Se2W (space group P-6m2) by r2SCAN with spin-orbit coupling -> spin splitting at the valence edge in r2SCAN 492 meV, spin splitting at the conduction edge in r2SCAN 198 meV, valley splitting of the valence edge in r2SCAN 492 meV
BiIO2Ra (space group Cmcm) by r2SCAN with spin-orbit coupling -> spin splitting at the valence edge in r2SCAN 0.000 meV, Rashba coefficient of the valence edge in r2SCAN 0.00 eV Å, spin splitting at the conduction edge in r2SCAN 0.000 meV, Rashba coefficient of the conduction edge in r2SCAN 0.00 eV Å, valley splitting of the valence edge in r2SCAN 0.000 meV